DFT results

DFT-PBEsol gives Hg2Zn2S3Te (P3m1) an elastic stiffness constant C44 of 13.59 GPa, a νH of 0.368, a vL (polycrystal) of 3.517 km s⁻¹, a S-wave velocity of the polycrystalline material of 1.607 km s⁻¹ and a ΘD (elastic) of 186.6 K.
PET-OMAD-S+D3(BJ) (machine-learned potential) predicts that ZrTi3C2Se2 (P3m1) has an elastic stiffness constant C44 of 164.1 GPa and a νH of 0.201.
PET-OMat-S (machine-learned potential) predicts that FeCoPtNi (I-4m2) has an elastic stiffness constant C44 of 121.2 GPa, a νH of 0.249, a vL (polycrystal) of 4.455 km s⁻¹, a S-wave velocity of the polycrystalline material of 2.575 km s⁻¹ and a ΘD (elastic) of 367.8 K.
DFT-PBEsol gives Ba2Y2Ge2O (I4/mmm) an elastic stiffness constant C44 of 21.20 GPa, a νH of 0.222, a vL (polycrystal) of 4.090 km s⁻¹, a S-wave velocity of the polycrystalline material of 2.446 km s⁻¹ and a ΘD (elastic) of 270.1 K.
MACE-MPA-0 (machine-learned potential) gives Ag2CdO4 (I41/a) an elastic stiffness constant C44 of 31.05 GPa, a νH of 0.332, a vL (polycrystal) of 4.426 km s⁻¹, a S-wave velocity of the polycrystalline material of 2.219 km s⁻¹ and a ΘD (elastic) of 315.3 K.
SevenNet-0 (machine-learned potential) predicts that BaAgF6 (C2/m) (remark: doubtful) has an elastic stiffness constant C44 of 11.15 GPa, a νH of 0.378, a vL (polycrystal) of 3.799 km s⁻¹, a S-wave velocity of the polycrystalline material of 1.681 km s⁻¹ and a ΘD (elastic) of 225.8 K.
MACE-MPA-0 (machine-learned potential) predicts that Sc4Co2Cu (R-3m) has an elastic stiffness constant C44 of 43.63 GPa, a νH of 0.355, a vL (polycrystal) of 4.902 km s⁻¹, a S-wave velocity of the polycrystalline material of 2.321 km s⁻¹ and a ΘD (elastic) of 299.0 K.
PET-OMat-S (machine-learned potential) predicts that NiAu4Cu5 (P4/mmm) has an elastic stiffness constant C44 of 65.77 GPa, a νH of 0.400, a vL (polycrystal) of 3.694 km s⁻¹, a S-wave velocity of the polycrystalline material of 1.508 km s⁻¹ and a ΘD (elastic) of 210.2 K.